## VAsBr, 2D sheet
GGA-PBEsol results
remark: doubtful
WF: 4.08 eV

## HfSnSe2Te2, sheet, +1.5% biaxial strain in its plane
RPBE results
remark: doubtful
WF: 5.42 eV

## Ga, 2D sheet
r2SCAN meta-GGA results
WF: 4.15 eV

## TaHfSe$_2$Te$_2$, 2D sheet
GGA-PBEsol results
remark: doubtful
WF: 4.44 eV

## TaAlSe$_2$Te$_2$, 2D sheet, uniaxial strain of +3% parallel to the shortest primitive vector
GGA-PBE results
remark: doubtful
WF: 4.98 eV

## MoNbO$_4$, 2D sheet
DFT-LDA results
WF: 7.69 eV

## HfMoS4, sheet, +0.75% biaxial strain in its plane
revTPSS results
WF: 6.23 eV

## SnZr2TeS2Se3, sheet
GGA-PBE results
WF: 5.52 eV

## SnPbSe$_3$, 2D sheet, in-plane uniaxial ε = +1.2%, ⊥ shortest lattice translation
r2SCAN+rVV10 results
remark: doubtful
WF: 6.05 eV

## WS$_2$, 2D sheet, isotropic in-plane strain of +1%
r2SCAN meta-GGA results
WF: 5.93 eV

## NbZrHfSe$_6$, 2D sheet
WC results
WF: 5.22 eV

## HfMoTe4, sheet
HSE06 hybrid DFT results
WF: 5.20 eV

## TaAsCl, 2D sheet
GGA-PBEsol results
remark: doubtful
WF: 5.06 eV

## ReSeTe, 2D sheet
GGA-PBE results
remark: doubtful
WF: 3.47 eV

## ZrSnTe$_4$, 2D sheet, isotropic in-plane strain of +3%
GGA-PBE results
WF: 5.42 eV

## Nb$_2$SnTe$_6$, 2D sheet
SCAN results
WF: 4.77 eV

## ordered PtS$_{0.5}$Te$_{0.5}$, 2D sheet
DFT-LDA results
remark: doubtful
WF: 4.81 eV

## Si, 2D sheet
HSE03 results
remark: doubtful
WF: 4.65 eV

## SnZrSe$_4$, 2D sheet, in-plane uniaxial ε = +4.8%, ⊥ shortest lattice translation
r2SCAN meta-GGA results
remark: doubtful
WF: 6.10 eV

## In$_2$Te$_3$, 2D sheet
GGA-PBEsol results
WF: 5.35 eV

## TiOCl, 2D sheet, isotropic in-plane strain of +1.2%
GGA-PBEsol results
WF: 5.20 eV

## ordered ReS0.5Se1.5, 2D slab
r2SCAN meta-GGA results
remark: doubtful
WF: 4.24 eV

## SnVSe$_4$, 2D sheet, in-plane uniaxial ε = -2%, ⊥ shortest lattice translation
GGA-PBE results
WF: 5.31 eV

## GeSe$_2$, 2D sheet
revTPSS results
WF: 5.62 eV

## C, 2D sheet, isotropic in-plane strain of +1.2%
PW91 results
WF: 4.42 eV

## Nb$_2$PdS$_6$, 2D sheet, isotropic in-plane strain of +1.2%
GGA-PBE results
WF: 5.60 eV

## RhTaTe$_4$, 2D sheet
r2SCAN meta-GGA results
WF: 4.60 eV

## ordered Hf$_{0.5}$Zr$_{0.5}$TeSe, 2D sheet, isotropic in-plane strain of +0.8%
GGA-PBE results
WF: 4.80 eV

## VS$_2$, 2D sheet, isotropic in-plane strain of -1.2%
PW91 results
WF: 5.51 eV

## ordered WS$_{0.25}$Te$_{1.75}$, 2D sheet
rVV10 results
WF: 4.47 eV

## MoTiS$_2$Se$_2$, 2D sheet
r2SCAN meta-GGA results
WF: 5.34 eV

## TaWMo2Se8, sheet
GGA-PBEsol results
WF: 5.42 eV